Computed values

[PBEsol] In1 P2 Ti1 (space group P4/mmm, #123): lowest q = 0 optical phonon frequency ν_opt (minus sign if imaginary) = -75.90 1/cm
[rVV10] Ge1 N2 Zn1 (space group P-6m2, #187): lowest q = 0 optical phonon frequency ν_opt (minus sign if imaginary) = -214.6 1/cm
[PBEsol+D3] Ga2 Se1 Te1 (space group R3m, #160), -0.75% isotropic strain within the (0001) plane: lowest q = 0 optical phonon frequency ν_opt (minus sign if imaginary) = 50.00 1/cm
[PBEsol] Al1 As1 Ga1 Sb1 (space group R3m, #160), under uniaxial strain of +1% in the [0001] direction: lowest q = 0 optical phonon frequency ν_opt (minus sign if imaginary) = 54.23 1/cm
[MACE-MPA-0 (machine-learned potential)] Al3 In1 O6 (space group R-3, #148): lowest q = 0 optical phonon frequency ν_opt (minus sign if imaginary) = 131.5 1/cm
[PBEsol+D3(BJ)] As1 In3 N1 P1 (space group Imm2, #44): lowest q = 0 optical phonon frequency ν_opt (minus sign if imaginary) = 40.32 1/cm
[rigid-ion Morse (force field)] Cu2 Mg1 O4 Zr1 (space group P-6m2, #187): lowest q = 0 optical phonon frequency ν_opt (minus sign if imaginary) = 78.76 1/cm
[RPBE] As1 Ga1, under uniaxial strain of +1% in the [110] direction: lowest q = 0 optical phonon frequency ν_opt (minus sign if imaginary) = 246.1 1/cm